Simulation summary

compound & method & interfacial energy [J/m2] \\
\hline
PdTe on ZnS(110) & r2SCAN & 0.85 \\
Ta$_{2}$Ni contact on Si(111) & r2SCAN & 0.17 \\
Sc$_{2}$Pt contact on ZnTe(001) & r2SCAN & 0.01 \\
Sc$_{2}$Sb contact on 3C-SiC(110) & r2SCAN & 1.11 \\
RhTe2 on 6H-SiC(0001) & r2SCAN & 0.86 \\
Ta$_{2}$B contact on ZnO(000-1) & r2SCAN & -0.92 \\
PtAl$_{2}$ contact on 4H-SiC(0001) & r2SCAN & 2.08 \\
NiSi contact on Si(110), with interfacial S & r2SCAN & 1.08 \\
Ta2Se on diamond(001) & r2SCAN & 3.54 \\
Hf$_{5}$Si$_{3}$ contact on Si(001), with interfacial Ti & r2SCAN & 0.68 \\
YRh$_{5}$ contact on H-terminated diamond(111) & r2SCAN & 0.19 \\
LaRu$_{2}$ contact on ZnO(000-1) & r2SCAN & -4.23 \\